Task: estimate the HSE06 on r2SCAN geometries result for a Zn atom (bonded to 4 O; 2.87 Å from the defect) at an O vacancy holding two H (charge 0; as two H on metals; the missing O was bonded to 4 Zn; nearest metals Zn at 1.6 Å, Zn at 2.1 Å, Zn at 2.1 Å, Zn at 2.7 Å and Zn at 3.5 Å) in amorphous gallium zinc oxide with an atomic Ga:Zn ratio of 1:5 (remark: such values missed their lab check; a learned potential made the glass; includes a lasting rearrangement of the glass).
Answer: ⁶⁷Zn quadrupole coupling constant (C_Q) 17.3 MHz